Q: What does PBEsol ΔSCF on r2SCAN+rVV10 geometries give for a surface Ru atom (bonded to 6 Al and 4 Ru, and to W of the adsorbate; 0.1 Å above the adsorbate-free surface's top heavy atom) beside reacted WF6 (split into F4W (on Al and Ru) and 2 × F (on Al and Ru)) on pristine RuAl (110) facet (coverage 1.00 per nm²) (remark: its lab check passed, but had no case like this; other products may be lower)?
A: The EB(Ru 3d5/2) − EB(substrate Ru 3d5/2) is 0.72 eV.

Task: estimate the ωB97X-D3(BJ) result for gaseous Ga(NH2)2⁻ (singlet, anion of: diamidogallium).
Answer: net atomic charge of gallium in the Hirshfeld scheme -0.21 e and net Hirshfeld charge per NH₂ group -0.39 e

Q: What does CCSD(T)//PBE0-D3(BJ) give for the gas-phase reaction Ir(MeCp)(chd) → Ir(chd) + MeCp (chd: 1,3-cyclohexadiene) (remark: not checked against measurements)?
A: The reaction enthalpy at 298 K is 524.6 kJ/mol.

Task: estimate the r²SCAN result for an O atom (bonded to 1 Ga and 2 Zn; to 1 Ga and 3 Zn without the defect; 3.47 Å from the defect) at interstitial H (charge -1; as H on metal; nearest metals Zn at 1.6 Å, Zn at 1.7 Å, Zn at 2.7 Å, Zn at 3.0 Å and Zn at 3.0 Å) in amorphous indium gallium zinc oxide with an atomic ratio of In:Ga:Zn = 1:3:6 (remark: such values missed their lab check; a learned potential made the glass; usually not the lowest form at this charge; the sign means little, as η is near 1).
Answer: ¹⁷O quadrupolar coupling constant C_Q 3.90 MHz and asymmetry parameter of the nuclear quadrupole interaction 0.94